Simulation summary

Formula & System & Theory & Remark & Result \\
\hline
polar orthorhombic (Pca21) HfO$_{2}$ with Gd on 6.25% of the cation sites and compensating vacancies on 1.56% of the O sites & (111) film, +1% biaxial strain, Hf$_{30}$Gd$_{2}$O$_{63}$ SQS cell, homogeneous polarization switching via Pbcm with O crossing the cation planes & DFT-r2SCAN & the same calculation in r2SCAN+rVV10 missed its lab check; real films switch at far lower fields & forward intrinsic coercive field (maximum-slope estimate from the switching path) 19.8 MV/cm; E$_{c}$,int from the path's maximum slope, backward direction 19.2 MV/cm \\
gas-phase abstraction Rh(MeCp)(chd) + F → Rh(cyclo[CH2CHCHCHCHCH])(MeCp) + HF & chd: 1,3-cyclohexadiene & ωB97M-V//ωB97X-D3(BJ) & - & Eckart tunneling correction factor for the highest transition state at 100 °C 1; Eckart tunneling correction factor for the highest transition state at 200 °C 1; Eckart tunneling correction factor for the highest transition state at 300 °C 1; Eckart tunneling correction factor for the highest transition state at 400 °C 1 \\
bare β-Si3N4(0001) & C atom (in C2F2; bonded to C and F, and to Si of the surface) of reacted hexafluorobutadiene (split into C2F3 (on N and Si), C2F2 (on N and Si) and F (on Si)), coverage 0.67 per nm² & HSE06 ΔSCF on r2SCAN+rVV10 geometries & not checked against measurements; the surface is metastable, as it has a lower form; other products may be lower & core-level C 1s binding-energy shift relative to C bonded to 2 C and F in gaseous C$_{4}$F$_{6}$ -2.90 eV \\
amorphous ZnSnO$_{3}$ with one added Ni atom & q = +2, mean over supercells & DFT-r2SCAN & a learned potential made the glass & Bader charge of Ni at the migration saddle point 1.17 e; saddle-point net spin moment for migration 2 Bohr magnetons; nearest-neighbor distance of Ni at the transition state of migration 1.88 Å; E$_{strain}$(TS) of the amorphous host, migration 2.78 eV \\
amorphous multicomponent oxide with In, Ga and Zn cations in a mole ratio of 3:1:1 & O atom (bonded to 1 In, 1 Ga and 1 Zn at 1.85 to 2.21 Å), quenched, defect-free, sample ID 7 & r2SCAN with semicore states & such values missed their lab check; a learned potential made the glass & electric quadrupole coupling constant C_Q of the O-17 nucleus 5.62 MHz \\
F occupying the oxygen site in amorphous 2:3:1 In-Ga-Zn oxide & - & DFT-HSE06 & a learned potential made the glass; not checked against measurements; some of the neutral vacancies are shallow in r2SCAN, and may ionise in a larger cell & standard deviation over sites of the Fermi level, counted upwards from the conduction band minimum, at which the ion takes two electrons and parts into a neutral O vacancy and a distant ion (charge +1) 0.28 eV \\
MgO & $\mathrm{Ti_{Mg}}$–$\mathrm{V_{Mg}}$, lowest-energy structure taken separately for each charge & DFT-r2SCAN & the supercell may bias an open shell's anisotropy; not checked against measurements & lowest (most negative or least positive) strain derivative of the formation energy among defect orientations, (001) biaxial tension, charge state -1, Fermi level at the valence band maximum -54 meV/%; (dE_f/dε_∥)_max over orientations, (001) biaxial strain, tension positive, q = -1, E$_{F}$ = E$_{VBM}$ -19 meV/%; strain derivative of the defect formation energy for uniaxial stress along [110] (tensile strain positive), charge state -1, E$_{F}$ at the VBM, minimum over defect orientations -25 meV/%; max ∂E$_{form}$/∂ε for [110] uniaxial stress, tension positive, maximum taken over orientations, charge state q = -1, ε$_{F}$ = VBM -6 meV/% \\
an extra He atom in amorphous Ta36Si14N50 & in one cell, at the highest saddle of the easiest endless path, with nearby atoms Ta 1.88, N 1.96, N 1.97, N 1.99, N 2.16, Ta 2.29, Ta 2.41 Å away & DFT-r2SCAN & a learned potential made the glass & atoms-in-molecules (AIM) net charge on the He atom -0.07 e; approximate partial atomic volume of helium 0.0 Å^3; max. host atom displacement (N moves most) 0.46 Å \\
BBr$_{3}$ + (CH$_{3}$)$_{3}$CNH$_{2}$ → BBr$_{2}$NHC(CH$_{3}$)$_{3}$ + HBr TS (protolysis, gas phase) & on the singlet surface & ωB97X-D3(BJ) & - & forming H–Br bond length 1.88 Å; Mayer bond order of the developing hydrogen–bromine bond 0.45 \\
Si–N scission reaction between F⁻ and a water-solvated silicon nitride cluster (Si(NH$_{2}$)$_{3}$-NH$_{2}$) & no added explicit water, 1 mol L⁻¹ etchant, associative reaction path & ωB97M-V/C-PCM//B3LYP-D4 & this method missed its lab check; with so few waters the separated reactants lie too high, so the etchant seems too reactive & free energy of the pre-reaction complex with respect to the isolated reactants at 25 °C 7.2 kJ mol⁻¹; activation free energy from the separated reactants to the first transition state (Si–F bond formation) at 25 °C 29.7 kJ mol⁻¹; G(adduct intermediate) − G(separated reactants) at 25 °C 4.6 kJ mol⁻¹; Gibbs free energy of TS2 (Si–N bond cleavage) relative to the separated reactants at 25 °C 99.2 kJ mol⁻¹; Gibbs free energy of the product complex relative to the separated reactants at 25 °C 43.3 kJ mol⁻¹ \\
amorphous multicomponent oxide with In, Ga and Zn cations in a mole ratio of 2:1:3 & O atom (bonded to 2 In and 2 Zn; 2.38 Å from the defect) at an O vacancy holding two H (charge 0; as two H on metals; the missing O was bonded to 4 In; nearest metals In at 2.2 Å, In at 2.3 Å, In at 2.4 Å, In at 2.8 Å and Zn at 3.0 Å) & DFT-r2SCAN & such values missed their lab check; a learned potential made the glass & electric quadrupole coupling constant C_Q of the O-17 nucleus 2.50 MHz; EFG tensor asymmetry 0.55 \\
adsorbate-free Rh(111) & surface Rh atom (bonded to 9 Rh, and to C and Ni of the adsorbate; 0.2 Å above the adsorbate-free surface's top heavy atom; one of 2 alike) beside the adsorbed product of the step Ni(CO)4 → Ni(CO)3* + CO*, adsorbed at a surface density of 1.01 × 10¹⁴ per cm² & r2SCAN+rVV10 & the product may have lower forms & d$_{min}$(Rh–Rh) 2.66 Å; d$_{max}$(Rh–Rh) 2.79 Å; rhodium–carbon bond distance to the adsorbate 1.93 Å; rhodium–nickel bond distance to the adsorbate 2.52 Å \\